Computed values

compound & space group & case & functional & result \\
\hline
HIOSr & C2/m, monoclinic & neutral H vacancy, 32-atom supercell & DFT-HSE06 & computed width of the largest electronic gap close to E$_{F}$ 2.562 eV; computed energy separation between the highest filled and lowest empty states 2.466 eV; net spin magnetisation per cell 1 Bohr magnetons; largest on-site spin moment 0.695 Bohr magnetons \\
Ag$_{3}$AlSn$_{4}$Sr$_{2}$ & P$\bar{4}$m2, tetragonal & neutral antisite Al on the Sn sublattice (site 3 of 3), 30-atom supercell & HSEsol & density of states N(E) averaged over approximately E$_{F}$ ± 0.4 eV 0.245 states/eV per atom \\
F$_{6}$HgKLi & P312, trigonal & - & DFT-r2SCAN & density of states N(E) averaged over approximately E$_{F}$ ± 0.2 eV 1.128 states/eV per atom \\
AgBaSn & P4/nmm, tetragonal & - & DFT-HSE06 & computed electronic band gap 0.00 eV \\